DFT results

Compound	Symmetry	System	Functional	Cell volume per atom [Å^3/atom]
orthorhombic Hf2ZrVO8	No. 65	biaxially strained by -3.6% in the (001) plane	vdW-DF	11.9